GGA-PBEsol gives P(i)^0 in MoP (space group P3m1) (36-atom supercell) a DOS within ~0.4 eV of EF of 0.408 states/eV per atom.
GGA-PBE predicts that PbGe3 (space group P-4m2) has a DOS within ~0.4 eV of EF of 0.161 states/eV per atom.
GGA-PBEsol gives Vac(Al)^0 in B2 IrAl (32-atom supercell) (remark: doubtful) a DOS within ~0.4 eV of EF of 0.135 states/eV per atom.
r²SCAN predicts that GaTi (space group R-3m) has a DOS within ~0.4 eV of EF of 1.013 states/eV per atom.
GGA-PBEsol gives IrCoAl4 (space group P4/mmm) a DOS within ~0.4 eV of EF of 0.383 states/eV per atom.
optB88-vdW predicts that SnPt2Se6 (space group P-3m1) has a DOS within ~0.4 eV of EF of 0.150 states/eV per atom.
LDA predicts that α-AuSe (space group C2/m) has a DOS within ~0.4 eV of EF of 0.163 states/eV per atom.
r²SCAN+rVV10 predicts that Co2NiAl3 (space group P-3m1) has a DOS within ~0.4 eV of EF of 0.298 states/eV per atom, a spin polarisation in the vicinity of the Fermi level of 31.48 % and a largest local magnetic moment (spin contribution) of 0.834 μ_B.
optB88-vdW gives NbWS2Se2 (space group Pmm2) (remark: doubtful) a DOS within ~0.4 eV of EF of 0.444 states/eV per atom.
GGA-PBEsol gives Vac(Ti)^0 in gamma-TiCu (space group P4/nmm) (32-atom supercell) a DOS within ~0.4 eV of EF of 0.731 states/eV per atom.
GGA-PBE gives Vac(Pt)^0 in Pt2Si3 (space group P63/mmc) (30-atom supercell) a DOS within ~0.4 eV of EF of 0.263 states/eV per atom.
AM05 gives V substituting for Cr in CrSi2 (space group I4/mmm) (1 in 9) (remark: doubtful) a DOS within ~0.4 eV of EF of 0.234 states/eV per atom.
GGA-PBEsol predicts that ZrAl3 (space group C2/m) has a DOS within ~0.4 eV of EF of 0.263 states/eV per atom.
LDA predicts that W(Ti) in ZrTiPb2 (space group Pmma) (doped with 25% tungsten) has a DOS within ~0.4 eV of EF of 0.703 states/eV per atom.
rev-vdW-DF2 gives PdNiSi (space group P31m) a DOS within ~0.4 eV of EF of 0.283 states/eV per atom.
LDA gives TaNb5W6 (space group Cm) a DOS within ~0.4 eV of EF of 0.616 states/eV per atom and a mixing energy relative to NbW and TaW in the Amm2 structure of 0.477 meV/atom.
rSCAN gives Zr2TaWC4 (space group P-1) a DOS within ~0.4 eV of EF of 0.300 states/eV per atom.
GGA-PBEsol predicts that Ni8GeSi3 (space group Pm) has a DOS within ~0.4 eV of EF of 0.429 states/eV per atom.
GGA-PBEsol predicts that FePtNi6 (space group Fm-3m) has a DOS within ~0.4 eV of EF of 1.150 states/eV per atom, a spin polarisation in the vicinity of the Fermi level of -57.01 % and a largest local magnetic moment (spin contribution) of 2.975 μ_B.
r²SCAN predicts that Ti3W3Al2C4 (space group P-3m1) has a DOS within ~0.4 eV of EF of 0.402 states/eV per atom.
AM05 predicts that SnSiGe2 (space group P-4m2) has a DOS within ~0.4 eV of EF of 0.054 states/eV per atom and a mixing energy relative to SiGe and SnGe in the F-43m structure of 44.02 meV/atom.
r²SCAN+rVV10 gives As substituting for S (next to 2 Mo and 1 Nb) in a sheet of NbMoS4 (12.5% As) (remark: doubtful: the average over energy may be far from the value at the Fermi level itself, and can even change the other way) a DOS within ~0.4 eV of EF of 0.512 states/eV per atom.
GGA-PBE predicts that O(C) (site 2 of 2) in Hf4C3N (space group R-3m) (substituted fraction x = 1/12) has a DOS within ~0.4 eV of EF of 0.192 states/eV per atom.
vdW-DF-C09 gives Si(C)^0 (next to 1 Nb and 3 Si) in NbSiC2 (space group P63mc) (32-atom supercell) a DOS within ~0.4 eV of EF of 0.366 states/eV per atom.
optB88-vdW predicts that Pt3SSe5 (space group P3m1) has a DOS within ~0.4 eV of EF of 0.229 states/eV per atom.
SCAN predicts that AlInGa2N2As2 (space group Pmm2) has a DOS within ~0.4 eV of EF of 0.117 states/eV per atom.
GGA-PBEsol predicts that S(Cl) in Rb2SbCl6 (space group Fm-3m) (substituted fraction x = 1/24) has a DOS within ~0.4 eV of EF of 0.198 states/eV per atom.
LDA gives TiW2TaSi4 (space group Pmm2) a DOS within ~0.4 eV of EF of 0.477 states/eV per atom.
GGA-PBE predicts that 3R-Nb2CS2 has a DOS within ~0.4 eV of EF of 0.289 states/eV per atom.
GGA-PBEsol gives Vac(N)^0 in In2NP (space group P3m1) (36-atom supercell) a DOS within ~0.4 eV of EF of 0.172 states/eV per atom.
GGA-PBEsol gives a 2D sheet of SnTe5 a DOS within ~0.4 eV of EF of 0.401 states/eV per atom.
r²SCAN gives Vac(As)^0 in ZnSnAsSb (space group R3m) (28-atom supercell) a DOS within ~0.4 eV of EF of 0.137 states/eV per atom.